{"compound": "TiNbAuGa", "space_group": "Pmmm", "method": "r²SCAN", "reflectivity at 450 nm [%]": 47, "reflectivity at 550 nm [%]": 47, "reflectivity at 633 nm [%]": 52, "reflectivity at 650 nm [%]": 53}
{"compound": "Y2AgZn5", "space_group": "Cmcm, No. 63", "method": "r²SCAN", "reflectivity at 450 nm [%]": 50, "reflectivity at 550 nm [%]": 60, "reflectivity at 633 nm [%]": 69, "reflectivity at 650 nm [%]": 70}
{"compound": "Mg2Pd9Sb", "space_group": "P4/mmm", "method": "r²SCAN", "reflectivity at 450 nm [%]": 62, "reflectivity at 550 nm [%]": 61, "reflectivity at 633 nm [%]": 62, "reflectivity at 650 nm [%]": 63}
{"compound": "Mg3Pt3CuZn2", "space_group": "P-62m, No. 189", "method": "r²SCAN", "reflectivity at 450 nm [%]": 51, "reflectivity at 550 nm [%]": 62, "reflectivity at 633 nm [%]": 64, "reflectivity at 650 nm [%]": 64}
{"compound": "AgSnTe2", "space_group": "R-3m, No. 166", "method": "r²SCAN+rVV10", "reflectivity at 450 nm [%]": 62, "reflectivity at 550 nm [%]": 37, "reflectivity at 633 nm [%]": 44, "reflectivity at 650 nm [%]": 48}
{"compound": "ScMgCu4", "space_group": "F-43m, No. 216", "method": "r²SCAN", "reflectivity at 450 nm [%]": 60, "reflectivity at 550 nm [%]": 62, "reflectivity at 633 nm [%]": 65, "reflectivity at 650 nm [%]": 65}
{"compound": "LaRhIrSi2", "space_group": "I-4m2, No. 119", "method": "r²SCAN", "reflectivity at 450 nm [%]": 42, "reflectivity at 550 nm [%]": 44, "reflectivity at 633 nm [%]": 46, "reflectivity at 650 nm [%]": 46}
{"compound": "MgPt4Zn2Ge", "space_group": "P4/mmm, No. 123", "method": "r²SCAN", "reflectivity at 450 nm [%]": 49, "reflectivity at 550 nm [%]": 49, "reflectivity at 633 nm [%]": 56, "reflectivity at 650 nm [%]": 57}
{"compound": "SrAuCd", "space_group": "Pnma, No. 62", "method": "r²SCAN", "reflectivity at 450 nm [%]": 57, "reflectivity at 550 nm [%]": 60, "reflectivity at 633 nm [%]": 60, "reflectivity at 650 nm [%]": 59}
{"compound": "Co8MnS8", "space_group": "Fm-3m, No. 225", "method": "r²SCAN", "reflectivity at 450 nm [%]": 55, "reflectivity at 550 nm [%]": 54, "reflectivity at 633 nm [%]": 55, "reflectivity at 650 nm [%]": 55}
{"compound": "Ag7O8(NO3)", "space_group": "Fmm2, No. 42", "method": "r²SCAN", "reflectivity at 450 nm [%]": 42, "reflectivity at 550 nm [%]": 42, "reflectivity at 633 nm [%]": 33, "reflectivity at 650 nm [%]": 30}
{"compound": "VFeAl", "space_group": "I4mm, No. 107", "method": "r²SCAN", "reflectivity at 450 nm [%]": 52, "reflectivity at 550 nm [%]": 50, "reflectivity at 633 nm [%]": 54, "reflectivity at 650 nm [%]": 55}
{"compound": "ZnZr2Se4", "space_group": "Fd-3m, No. 227", "method": "r²SCAN", "reflectivity at 450 nm [%]": 26, "reflectivity at 550 nm [%]": 28, "reflectivity at 633 nm [%]": 16, "reflectivity at 650 nm [%]": 14}
{"compound": "Y2TiInN", "space_group": "P4/mmm, No. 123", "method": "r²SCAN", "reflectivity at 450 nm [%]": 46, "reflectivity at 550 nm [%]": 47, "reflectivity at 633 nm [%]": 50, "reflectivity at 650 nm [%]": 51}
{"compound": "Ti5TaC6", "space_group": "C2/m, No. 12", "method": "r²SCAN", "reflectivity at 450 nm [%]": 46, "reflectivity at 550 nm [%]": 45, "reflectivity at 633 nm [%]": 46, "reflectivity at 650 nm [%]": 46}
{"compound": "Ti2TaRh", "space_group": "P4/mmm, No. 123", "method": "r²SCAN", "reflectivity at 450 nm [%]": 47, "reflectivity at 550 nm [%]": 54, "reflectivity at 633 nm [%]": 59, "reflectivity at 650 nm [%]": 59}